Computed values

According to LAK on r2SCAN geometries, an O atom (bonded to 1 In and 2 Ga; 3.69 Å from the defect) at an O vacancy (charge +2; the missing O was bonded to 2 In and 1 Zn; nearest metals In at 2.2 Å, In at 2.4 Å, Zn at 2.6 Å, Zn at 3.7 Å and Zn at 3.7 Å) in low-density amorphous InGaZnO₄ (5.53 g/cm³) (remark: such values missed their lab check; a learned potential made the glass) has a quadrupole coupling C_Q of ¹⁷O of 5.43 MHz.